First-principles data

CuInGeS4 (I-4, #82), ε_biax = +1% in the (100) plane
functional: SevenNet-l3i5 (machine-learned potential)
volume: 23 A^3/atom

NaZnSb (F-43m)
functional: MACE-MPA-0 (machine-learned potential)
longitudinal acoustic velocity (polycrystalline average): 2.972 km/s
aggregate shear-wave velocity V_S: 1.160 km/s
Debye temperature Θ_D from the average sound velocity: 133.0 K

ScPdAg (I4mm)
functional: SCAN
density of states N(E) averaged over approximately E_F ± 0.2 eV: 0.547 states/eV per atom
mean Fermi velocity ⟨v_F⟩: 4.622 10⁵ m/s

intermetallic CuIn2SnBi (P3m1, #156), in the AuIn2SnBi lattice
functional: hybrid DFT (HSE06)
density of states N(E) averaged over approximately E_F ± 0.2 eV: 0.424 states/eV per atom